Within TASK on r2SCAN geometries, Be-substituted 3C-SiC (F-43m) at a doping level of 3.0×10²¹ atoms/cm³ (6.25% of Si lattice positions) (neutral dopants in a periodic supercell, lattice constants fixed at the undoped r2SCAN values, -43m site symmetry, without SOC) (remark: not checked against measurements; another form is close in energy, and other methods may prefer it) is found to have a percentage contribution of beryllium to the conduction band minimum (CBM) of 1.1 % and a conduction band edge spin splitting (minority minus majority) of 0.002 eV.